DFT results

According to ωB97X-D3(BJ), gaseous GeMe(NH2)3⁺ (doublet, cation of: triamino(methyl)germane) has a widest N–Ge–N angle of 110 °.
According to ωB97X-D3(BJ), gaseous GeMe(NH2)3 (name: triamino(methyl)germane) has a widest N–Ge–N angle of 120 °.